First-principles data

* fluorinated monoclinic HfO2(-111) surface at a F coverage of 18.3 nm⁻², reaction Hf(PMe3)* + 4 F* → Hf vacancy + HfF4(PMe3)(g) at a top Hf atom (originally bonded to already come out onto the surface, 6.3 Å from its site, and has 6 F), for a reconstructed variant of the surface, lateral cell area 1.31 nm²: ωB97M-V//r2SCAN+rVV10 (remark: not checked against measurements; a state may be metastable; the surface has many rebuilt forms, and lower ones may exist; the surface is metastable, as it has a lower form) energy to desorb the etch product 3.74 eV
* wurtzite GaN alloyed with Sc at 8.33% of the cation sites, (0001) layer under equibiaxial strain of +2%, one Ga44Sc4N48 special quasi-random cell, domain-wall-free polarity inversion through the h-BN-like layered structure: r2SCAN+rVV10 (remark: not checked against measurements) ΔEsw (switching barrier) 414.0 meV per formula unit, energy of the switched state referenced to the as-built state, dopants staying on the same sites 0.0 meV per formula unit
* Rh(acac)3(ad) → Rh(CH3C(O)CHC(CH2)O)(acac)2(ad) + H(ad) at the rhodium (211) surface, acac: acetylacetonate: harmonic transition-state theory on rev-vdW-DF2 (remark: this method missed its lab check on barriers) log10 kf(200 °C) in s⁻¹ 9.2, log10 kf(300 °C) in s⁻¹ 9.6, log10 kf(400 °C) in s⁻¹ 9.9, log10 of the backward rate constant in site⁻¹ s⁻¹ at 300 °C and unit coverages -6.5, log10 γ at 300 °C, γ = reaction probability per gas-surface collision 0.0
* a-InGaZnO4 at a low density of 4.75 g/cm³, O atom (bonded to 3 In and 1 Zn; 3.31 Å from the defect) at an O vacancy (charge 0; the missing O was bonded to 1 In, 1 Ga and 1 Zn; nearest metals In at 1.6 Å, Ga at 1.7 Å, Zn at 1.8 Å, In at 3.7 Å and Zn at 4.0 Å): DFT (r2SCAN) (remark: such values missed their lab check; a learned potential made the glass; the sign means little, as η is near 1) ¹⁷O C_Q 2.31 MHz, quadrupolar asymmetry 0.96
* tantalum at a Σ13 (431)[-111] symmetrical tilt grain boundary in body-centered cubic molybdenum, dopant on Mo site, 3.95 dopant atoms/nm²: LAK + Landauer transport (remark: the same calculation in r2SCAN missed its lab check on pure metals' clean boundaries; may not be converged) excess specific resistance relative to the clean boundary 0.002 fΩ m², area-normalized resistance 0.864 fΩ m², electron reflection coefficient R (mean) 49.6 %, Landauer–Büttiker conductance per unit area 0.5736 ×10¹⁵ S/m²
* H2SO4 attack on a Ge(OH)3-OGe(OH)3 cluster representing GeO2 with Ge–O bond rupture in aqueous medium, microsolvated by 3 additional H2O, c(preassociated etchant) = 1 mol/L, associative path: r2SCAN-D4/SMD//B3LYP-D4 (remark: this method missed its lab check) ΔG of the reactant complex vs. separated reactants (25 °C) 1.7 kJ/mol, Gibbs free energy of the first transition state (Ge-O bond formation and H transfer) relative to the separated reactants at 25 °C 14.7 kJ/mol, free-energy difference at 25 °C (first intermediate, an adduct, minus separated reactants) 0.9 kJ/mol, ΔG(IM2) relative to isolated reactants (adduct, T = 25 °C) 25.9 kJ/mol, G_rel of the 3rd intermediate (adduct, T = 25 °C, zero at isolated reactants) 26.7 kJ/mol, free energy of the product complex with respect to the isolated reactants at 25 °C 14.7 kJ/mol
* reaction As(OH)(g) + e⁻ → As(g) + OH⁺(g) + 2e⁻: CCSD(T)//ωB97X-D3(BJ) (remark: not checked against measurements) 0 K thermochemical threshold energy 16.05 eV
* β-Si3N4(10-10) surface with 4.5 NH2 and 4.5 NH groups per nm², surface N atom (bonded to 2 H, and to O of the adsorbate; donating an H bond to N; 0.5 Å above the adsorbate-free surface's top heavy atom) beside reacted atomic O (turned into H2NO (with NH2 from the slab, on Si)), surface coverage 0.76 nm⁻²: r2SCAN on r2SCAN+rVV10 geometries (remark: other products may be lower; less sure, as electrons probably drifted into a level that the hole pulls down) N Bader charge (core-hole state, incl. hole charge) -0.79 e
* polar orthorhombic Hf0.5Zr0.5O2 (space group 29) with cation-site Ca at 3.12% and compensating O vacancies on 1.56% of the O sublattice, εxx = εyy = 0% referred to the polar phase's (111) plane, this phase's own lowest-energy orientation, one SQS realization, Zr16Hf15CaO63: r2SCAN+rVV10 CN_eff(Ca) 6.0, average bond length of Ca 2.299 Å, CN_eff(Hf) 6.7, average bond length of Hf 2.129 Å, CN_eff(Zr) 6.6, average bond length of Zr 2.143 Å
* alpha-Al2O3 (R-3c), vacancy of Al, charge -1, spin 1, about C1 symmetry, nucleus: O with 3 Al at 1.77 to 1.84 Å, 3.12 Å from the atom with the most spin: PBEsol on HSE06 geometries ¹⁷O isotropic hyperfine coupling constant -7.16 MHz, electron–nuclear dipolar coupling constant T for ¹⁷O (A∥ = A_iso + 2T) -11.1 MHz, N↑ − N↓ in the atom's Voronoi cell 0.145 electrons
* single Ti atom adsorbed on Ni(111): transition-state theory on RPBE (remark: the same calculation in r2SCAN+rVV10 missed its lab check on barriers) k_hop per path along the easiest direction (T = 25 °C) 2.8e+10 s⁻¹, k_hop per path along the easiest direction (T = 100 °C) 7.1e+10 s⁻¹
* bare Ru(0001), C atom (bonded to 2 H and C, and to 2 Ru of the surface; one of 2 alike) of intact adsorbed C2H4, coverage 0.99 per nm²: PBEsol ΔSCF on r2SCAN+rVV10 geometries (remark: not checked against measurements) chemical shift of the carbon 1s binding energy relative to C with 2 H and one C as neighbours in C2H4 vapour after adding the work function of the surface without adsorbate -1.35 eV
* free-standing (101) slab of tetragonal (P42/nmc) ZrO2 with 5 cation layers, Miller indices refer to a 3.6 × 3.6 × 5.2 Å cell, 2×1 supercell, clean surfaces: one-shot HSE06 on r2SCAN+rVV10 orbitals and geometries (remark: this method missed its lab check; the k-mesh can miss a band edge) ionisation energy from the bulk band edge (mean of both faces) 8.29 eV
* anatase (titanium dioxide), palladium interstitial defect: hybrid DFT (HSE06) (remark: a lower state may be missing; less sure for a partly filled d or f shell; the host's gap is unsure; this method missed its lab check) (+4/+2) thermodynamic transition level above the valence band edge 1.40 eV, (+4/+2) thermodynamic transition level below the conduction band edge 2.28 eV, (+2/+1) thermodynamic transition level above the valence band edge 3.09 eV, (+2/+1) thermodynamic transition level below the conduction band edge 0.59 eV, (+1/0) thermodynamic transition level above the valence band edge 3.59 eV, (+1/0) thermodynamic transition level below the conduction band edge 0.09 eV
* pristine Si(100) in the p(2×2) asymmetric-dimer structure, band of the twist of CH2 bonded to C and N (mixed with the wag of CH2 bonded to C and N; 4 modes per cell) at the reacting site after the step Hf(NEtMe)4 → Hf(NEtMe)3* + NEtMe*, 1.2 nm² surface cell: rev-vdW-DF2 (remark: the product may have lower forms) intensity-weighted mean harmonic frequency 1286 cm-1
* gaseous GeH3⁻, singlet, anion of: germyl radical: ωB97X-D3(BJ) Ge Hirshfeld charge -0.48 e, Hirshfeld partial charge on each hydrogen atom -0.17 e